Simulation summary

- GaAlBAs3 (space group Imm2): MACE-MPA-0 (machine-learned potential) volume 20 Å³/atom
- ZrSi3C4 (space group P-4m2): GFN1-xTB (tight binding) volume 13 Å³/atom
- orthorhombic SiSSe (space group #46), under biaxial strain of +1% in the (010) plane: HSE06+D3 volume 29 Å³/atom
- HfRhPdAg (space group Pmmm): DFT (r2SCAN) volume 16 Å³/atom
- monoclinic MoTaTi6Ge4 (space group #12): hybrid DFT (HSE06) volume 16 Å³/atom
- Ti3Pt2NiGa3 (space group P-62m): DFT (r2SCAN) volume 15 Å³/atom
- tetragonal NaK2OI (space group #123): SevenNet-l3i5 (machine-learned potential) volume 28 Å³/atom
- tetragonal ZnNiIrTa (space group #119): DFT (r2SCAN) volume 14 Å³/atom
- monoclinic Pt2MoSe4Te2 (space group #12): r²SCAN+rVV10 volume 23 Å³/atom
- tetragonal Mg2CsKAs2 (space group #99): DFT (LDA) volume 27 Å³/atom
- BaSrAlNbO6 (space group F-43m): PET-OMat-S (machine-learned potential) volume 13 Å³/atom
- tetragonal In3CuY (space group #107): DFT (LDA) volume 21 Å³/atom